Simulation summary

When Hf2Ni2P3 (C2/m) is calculated with r2SCAN, for the best-conducting or the mean polarisation (remark: above a zero of ε1 at 0.63 eV that is too damped to count), the Epl of the lowest plasmon mode (best-conducting or average polarization) is 20.53 eV.
We ran DFT (r2SCAN) on SrGeO3 (R-3) and found that its ΔHf is -2.35 eV/atom.
We ran DFT (r2SCAN) on La2GaAlO6 (lanthanum gallium aluminum oxide) (R-3) and found that its density is 6.88 g/cm³, its energy relative to competing phases is 5 meV per atom and its cohesive energy (E_coh) is 6.41 eV/atom.
We ran r2SCAN+U on ZnMnTeO6 (P-31c) (remark: without scattering by spins) and found that its κL along a at 300 K (BTE, r2SCAN+U) is 10.06 W/(m K), its κ_lat,b (300 K, BTE, r²SCAN+U) is 10.06 W/(m K), its lattice thermal conductivity along the c axis at 300 K (BTE, r2SCAN+U) is 4.94 W/(m K), its largest eigenvalue of κ_lat (r2SCAN+U, phonon BTE, T = 300 K) is 10.06 W/(m K) and its average κL at 300 K without isotope scattering (r2SCAN+U, phonon BTE) is 8.47 W/(m K).
When MnTiO3 (Pnma) is measured, the bulk modulus is 227 GPa (perovskite (GdFeO3 type), MnTiO3 III, 298 K, compressibility). When perovskite MnTiO3 is calculated with r2SCAN+U, the bulk elastic modulus is 205 GPa.
When SrLa2WO7 (strontium lanthanum tungsten oxide) (P21/c) is calculated with MPB, on r2SCAN with the gap of HSE06, the short-wavelength limit of anomalous group-velocity dispersion in a waveguide is 627 nm.
We ran BSE on r2SCAN on BiBO3 (P21/c) and found that its O K-edge linear dichroism is 2.01 Mb and its BSE core-exciton binding energy of the first O K-edge peak is 0.6 eV.
We ran DFT (r2SCAN) on ScZr2Bi (I-4) and found that its modulus of rigidity is 40 GPa and its Young's modulus (Y) is 102 GPa.
We ran DD-RSH-CAM with spin-orbit coupling on Ba2ThSe4 (Pbam) and found that its computed bandgap is 3.18 eV.
When K5AsS4Br2 (Amm2) is calculated with r2SCAN with independent particles and HSE06's gap, at long wavelengths, the IPA birefringence Δn(0) in the static limit is 0.007 and the zero-frequency IPA refractive index n(0) is 1.78.
We ran rev-vdW-DF2 on Ag2InAlTe4 (silver indium aluminum telluride) (I-4) and found that its magnetization M is 0.00 μ_B/atom.
When LuBiTe3 (R3m) is calculated with rev-vdW-DF2, the magnetization M is 0.00 μ_B/atom.